Simulation summary

Formula  Space group  System  Theory  Result
BaCaSn  Pnma  (100) face, top layer Ba, then Ca  r²SCAN  γ$_{surf}$ 0.57 J m⁻²
BaCo$_2$(AsO$_4$)$_2$  R-3  (01-15) face, top layer O, then O  r²SCAN+U  unoccupied surface-state depth (E$_c$ − E$_{ss}$) 0.23 eV; mean in-plane tensile surface stress 0.5 N/m